Calculated properties

Q: What does r²SCAN+rVV10 give for one He atom in amorphous GeO2 (remark: not checked against measurements; a learned potential made the glass)?
A: The median Ea for permeation (highest transition state on the easiest route through the glass vs. the free gas, n = 5 cells) is 0.17 eV, the permeation activation energy EP including zero-point energy (highest point of the easiest path across the glass, gas-phase reference, 5-cell median) is 0.21 eV, the migration barrier from the lowest-energy site to the highest saddle point on the most favorable path through the glass, median across 5 simulation cells is 0.21 eV and the diffusion barrier including zero-point energy, from the lowest-energy site to the top of the easiest path through the glass (median over 5 cells) is 0.23 eV.

Task: estimate the r²SCAN+rVV10 result for one triplet O2 molecule in a-TiSi2O6 (at one cell's bottleneck, in a ring of 3 Ti, 4 Si and 7 O atoms, centred 1.98 Å from the nearest atom of the undisturbed glass, closest contact O to O 2.39 Å) (remark: not checked against measurements; a learned potential made the glass; the search can miss sites where the gas takes an electron or reacts).
Answer: ETS − E_gas for permeation (TS: highest point of the easiest path through the glass, gas: free-gas reference state) 0.53 eV, migration energy Em (deepest site to the peak of the lowest-barrier path across the glass) 0.86 eV and ΔZPE (permeation barrier) 0.04 eV

Task: estimate the rev-vdW-DF2 on r²SCAN+rVV10 geometries result for one N2 molecule in a-La2Si2O7 (at one cell's bottleneck, in a ring of 4 La, 1 Si and 5 O atoms, centred 0.95 Å from the nearest atom of the undisturbed glass, closest contact N to O 2.40 Å) (remark: not checked against measurements; a learned potential made the glass; bonds of the glass change; a lower path may be missing).
Answer: ETS − E_gas for permeation (TS: highest point of the easiest path through the glass, gas: free-gas reference state) 2.33 eV and migration energy Em (deepest site to the peak of the lowest-barrier path across the glass) 1.67 eV

Task: estimate the PBE0-D3(BJ) on r²SCAN+rVV10 geometries result for one HF molecule in a-As2Se3 (bottleneck geometry for a single cell: centre to nearest atom of the empty glass 1.81 Å, shortest guest–glass separation H···Se 2.14 Å) (remark: not checked against measurements; a learned potential made the glass; a lower path may be missing).
Answer: ETS − E_gas for permeation (TS: highest point of the easiest path through the glass, gas: free-gas reference state) 0.27 eV and migration energy Em (deepest site to the peak of the lowest-barrier path across the glass) 0.72 eV